Calculated properties

| Crystal | Case | Theory | Remark | Result |
|---|---|---|---|---|
| amorphous SiO$_{2}$ with a surface OH density of 4.1 nm⁻² | surface O atom (bonded to Si, and to N of the adsorbate; 0.4 Å below the adsorbate-free surface's top heavy atom) beside reacted NH (turned into NH2 (with H from the slab, on O)), surface concentration Γ = 0.69 nm⁻² | r2SCAN+rVV10 | one small patch, and a learned potential made the glass; the surface is metastable, as it has a lower form; other products may be lower | internuclear distance of the oxygen-silicon bond 1.64 angstrom; distance from surface O to the bonded N atom of the adsorbate 1.46 angstrom |
| InGaZnO$_{4}$ with an amorphous structure | In atom (neighbours O at 2.08, 2.10, 2.13, 2.14 and 2.25 Å; nearest metal In at 3.24 Å; 2.37 Å from the defect) at an O vacancy (charge +1; the missing O was bonded to 1 In, 2 Ga and 1 Zn; nearest metals Ga at 2.0 Å, In at 2.4 Å, Ga at 2.5 Å, Ga at 2.8 Å and Zn at 2.9 Å) | LAK on r2SCAN geometries | not checked against measurements; a learned potential made the glass; it may ionize in a larger cell; the isotropic part lacks core polarization; this form is never the stable one in HSE06 | isotropic hyperfine constant A$_{iso}$ of ¹¹⁵In 53.0 MHz; smallest-magnitude principal value of the ¹¹⁵In hyperfine tensor 43.0 MHz; ¹¹⁵In hyperfine interaction along the principal axis of second-strongest coupling 45.0 MHz; strongest principal hyperfine coupling to the indium-115 nucleus 70.0 MHz |